When BiAuTe (111) (No. 15) is calculated with r²SCAN+rVV10, the surface energy σ is 0.50 J/m^2.
When the (10-1) surface of Zn2I5Cl (P21/m) is calculated with r2SCAN, the surface energy σ is 0.13 J/m^2.
We ran r2SCAN on MgAlIrS4 (110) (No. 74) (remark: may be polar) and found that its surface energy σ is 0.77 J/m^2.
We ran r2SCAN on Li2Ti3Pd2AuIn2Al (102) (No. 119) (remark: may be polar) and found that its surface energy σ is 1.67 J/m^2.
We ran r²SCAN+rVV10 on Ta4C3P (0001) (No. 194) and found that its surface energy σ is 2.39 J/m^2.
When the (331) surface of OsIrAl2 (Fm-3m) is calculated with r2SCAN, the surface energy σ is 2.87 J/m^2.
When Sc3ZrH4S2 (01-14) (No. 156) is calculated with PBEsol, the surface energy σ is 1.31 J/m^2.
When Nb4CN3 (10-11) (No. 156) is calculated with PBEsol, the surface energy σ is 2.23 J/m^2.
When Mg3VS4 (01-15) (No. 166) is calculated with r²SCAN+rVV10, the surface energy σ is 0.94 J/m^2.
When nickel(II) metavanadate (110) (No. 15) is calculated with r²SCAN+U, the surface energy σ is 0.40 J/m^2.
We ran r²SCAN+rVV10 on Nd2BiO2 (102) (No. 139) and found that its surface energy σ is 0.98 J/m^2.
When Y2TaC2 (01-14) (No. 164) is calculated with r²SCAN+D4, the surface energy σ is 1.83 J/m^2.